Within optB86b-vdW, a bilayer of WSiGeN4 (N-Si-N-W-N-Ge-N from the bottom) on WSi2N4 in AbBcBbA BcCaCcB stacking (sites labeled bottom to top, uppercase for anions and lowercase for cations, strained to the same lattice parameter) (remark: not checked against measurements) is found to have a spacing of the atomic planes bounding the van der Waals gap of 2.990 Å, a ΔV (top vacuum − bottom vacuum) of -388.3 mV, an in-plane rigid-layer mode frequency of 14.8 cm-1 and a wavenumber of the rigid-layer breathing mode of 26.6 cm-1.